Calculated properties

Ba2O8S2Ta7 (#139)
functional: r2SCAN
total magnetic moment per atom: 0.00 Bohr magnetons per atom

Heusler AlAu2Sc
functional: revTPSS
total magnetic moment per atom: 0.00 Bohr magnetons per atom

As32PbSi8Sn8Zn15 (#81)
functional: r2SCANh
total magnetic moment per atom: 0.00 Bohr magnetons per atom

Hg2Ru6Ta11 (#139)
functional: PBEsol
total magnetic moment per atom: 0.00 Bohr magnetons per atom

Ni4Pt2P (P4/mmm)
functional: r2SCAN
total magnetic moment per atom: 0.00 Bohr magnetons per atom

manganosite (MnO)
functional: HSE06
total magnetic moment per atom: 0.00 Bohr magnetons per atom

HfTe6Zn4 (#164)
functional: r2SCAN
total magnetic moment per atom: 0.00 Bohr magnetons per atom

Ca15O48Sn16Te (#1)
functional: B3LYP
total magnetic moment per atom: 0.00 Bohr magnetons per atom

B16Hg4Sc3Zr6 (#12)
functional: r2SCAN
total magnetic moment per atom: 0.00 Bohr magnetons per atom

AlAsS4 (#14)
functional: HSE06+D3
total magnetic moment per atom: 0.00 Bohr magnetons per atom

Ba4Mn3Th(PO4)8 (C2/m)
functional: r2SCAN+U
remark: the magnetic order is undecided
total magnetic moment per atom: 0.06 Bohr magnetons per atom

CrVO4-type GaO4P
functional: HSE06
total magnetic moment per atom: 0.00 Bohr magnetons per atom

As2IrLa2 (#194)
functional: r2SCAN+rVV10
remark: the magnetic order is undecided
total magnetic moment per atom: 0.05 Bohr magnetons per atom

Fe5In2Ti6 (#65)
functional: r2SCAN
remark: the magnetic order is undecided
total magnetic moment per atom: 0.14 Bohr magnetons per atom

Al2Zr (#191)
functional: r2SCAN
total magnetic moment per atom: 0.00 Bohr magnetons per atom

alpha-BW (#141)
functional: PBEsol
total magnetic moment per atom: 0.00 Bohr magnetons per atom